First-principles data

| compound | space group | case | theory | IP [eV] |
|---|---|---|---|---|
| Bi2AsS2 | C2/m | (100) surface, ending in Bi over S and As, from the bulk band edges | hybrid DFT (HSE06) | 5.0 |
| chalcopyrite copper aluminum disulfide | - | (110) surface, CuAlS2 termination above CuAlS2, from the bulk band edges | hybrid DFT (HSE06) | 6.3 |
| CaTiO3 (calcium titanate) | Cmcm, no. 63 | (001) surface, O termination above Ti2O2, from the bulk band edges | DFT (r2SCAN) | 6.6 |
| strontium zirconium titanium oxide (Sr2ZrTiO6) | I4/m, no. 87 | (100) surface, O termination above O and Sr2ZrTiO2, from the bulk band edges | DFT (r2SCAN) | 6.3 |
| forsterite (Mg2SiO4) | Pnma | (100) surface, ending in Mg over 2 O, from the bulk band edges | hybrid DFT (HSE06) | 6.7 |
| cobalt manganese vanadium oxide (CoMnV4O12) | P1, no. 1 | (011) surface, 4 O termination above 2 V and 2 O, from the bulk band edges | r2SCAN+U | 7.9 |
| barium tin oxide (Ba4Sn3O10) | I4/mmm, no. 139 | (105) surface, a half layer of Ba2O termination above O, from the bulk band edges | DFT (r2SCAN) | 4.8 |
| magnesium cadmium sulfide (MgCd3S4) | P-43m, no. 215 | (210) surface, Cd (out of MgCd) termination above a half layer of S, a half layer of Cd and 2 S, from the bulk band edges | r2SCAN+rVV10 | 6.1 |